First-principles data

Compound; Space group; Case; Theory; Result
CuHFCl; No. 160; (0001) biaxial strain, ε = -1%; PBE+D3(BJ); calculated lowest direct bandgap 1.173 eV
MgAg2Sc; No. 225; -3.6% biaxial (110) strain at constant perpendicular cell length; GGA-PBEsol; "average distance from each atom to its closest neighbor 2.771 Å; distance from scandium to the closest atom in its first coordination shell 2.786 Å; largest Sc–ligand distance in the first coordination shell 2.836 Å"
NbHf2TiO8; No. 47; -; PET-OMat-S (machine-learned potential); average volume per atom 12.1 Å3/atom
ordered Al0.75In0.25; No. 221; -; GGA-PBE; "DOS near E_F (about ±0.2 eV) 0.463 states/eV per atom; mean Fermi speed 12.17 10⁵ m/s"